Simulation summary

| Crystal | Space group | Case | Method | Remark | Axial ¹⁸³W hyperfine coupling b (A∥ = a + 2b) [MHz] |
|---|---|---|---|---|---|
| HfZrO₄ | #7 | vacancy-W pair (Vac_O–W_Hf), polar orthorhombic phase, Hf and Zr in alternate (001) planes, charge -1, spin 1/2, on the O site with 1 Hf and 2 Zr at a mean 2.11 Å, about C1 symmetry, nucleus: W with 5 O at 2.02 to 2.28 Å and 1 Zr at 2.81 Å, part of the defect and with the most spin | DD-PBE0 on HSE06 geometries | transition-metal guests' couplings missed their lab check; this charge is never the stable one; the ground state is unsure; the orbital term is left out, and may be large; the isotropic part lacks core polarization | -21.7 |
| InGaZnO4 | P2/m | W on In's site next to Zn on Ga's site, Ga and Zn ordered in rows, charge 0, spin 1, on the In site with 6 O at a mean 2.19 Å, about Cs symmetry, nucleus: W with 6 O at 2.02 to 2.14 Å, part of the defect and with the most spin | PBEsol on HSE06 geometries | transition-metal guests' couplings missed their lab check; sensitive to the k-mesh; rough, as it's sensitive to the k-mesh; the orbital term is left out, and may be large; the isotropic part lacks core polarization | 14.9 |
| monoclinic HfO₂ | - | W-C pair (W_Hf–C_O), charge -1, spin 1/2, on the O site with 4 Hf at a mean 2.20 Å, about C1 symmetry, nucleus: W with 1 C at 1.85 Å and 6 O at 2.00 to 2.71 Å, part of the defect and with the most spin | HSE | transition-metal guests' couplings missed their lab check; the orbital term is left out, and may be large; the isotropic part lacks core polarization; in a test radical the isotropic part was over 25% off the all-electron value | -34.0 |